α-Al2O3, Cd-on-Al substitution (Cd(Al)), charge -1, no free-carrier scattering, averaged over directions by PBEsol (partly with r²SCAN force constants) + T-matrix and Boltzmann transport (remark: the same calculation in r2SCAN missed its lab check on dopants that give free carriers; the defect's scattering is probably a little low; may not be converged in the phonon mesh) => defect concentration for a 10% reduction in lattice thermal conductivity at 300 K 1.9e+19 per cm³, defect concentration for a 50% reduction in lattice thermal conductivity at 300 K 3.7e+20 per cm³
the gas-phase dissociative ionization e⁻ + SiMe(OMe) → Si(OMe) + CH3⁺ + 2 e⁻ by ωB97M-V//ωB97X-D3(BJ) (remark: not checked against measurements) => thermochemical threshold at 0 K 12.96 eV
SiCl4 adsorption complex on clean Cu(110), coverage 0.93 per nm², reacted: split into SiCl3 (on Cu) and Cl (on Cu), 1 Si-Cl bond opened by r²SCAN+rVV10 (remark: this method missed its lab check; other products may be lower) => reaction energy for chemisorption from the gas, with reaction at the surface (negative = exothermic) -2.27 eV
an isolated pair of neutral H and Mn atoms, lowest electronic state found, classical scattering by the repulsive part of the potential, by centre-of-mass energy by scalar-relativistic Hartree-Fock (remark: not checked against measurements) => MTCS at 100 eV 0.780 Å², MTCS at 300 eV 0.355 Å², MTCS at 1000 eV 0.119 Å², MTCS at 3000 eV 0.0336 Å²